Computed values

CaVO3 (R3c), same cell size and shape as CaNbO3 / HSE / highest spin moment of any atom 0.820 μB
SrSnAs (Cmcm) / PET-OMat-S (machine-learned potential) / VRH shear modulus G 16.35 GPa / VRH Young's modulus 41.49 GPa / Poisson's ratio (Voigt–Reuss–Hill average) 0.269 / longitudinal sound velocity vl (polycrystalline) 3.128 km/s / transverse elastic wave velocity in the polycrystal 1.759 km/s / elastic Debye temperature θD 188.7 K